DFT results

AlB2-type uranium diboride, neutral interstitial C atom, U-rich limit, 36-atom supercell; DFT (r2SCAN); formation energy: 3.1 eV